First-principles data

B3 Fe1 Rh6 (Cm) by DFT (r2SCAN) => mass density 10.27 g/cm3, E_hull (compound itself excluded from the hull) 40 meV atom⁻¹, cohesion energy 5.88 eV atom⁻¹, DOS at EF 0.68 per eV per atom
Cr4 O9 P2 (P21/c) by r2SCAN+U => mass density 3.96 g/cm3, E_hull (compound itself excluded from the hull) 138 meV atom⁻¹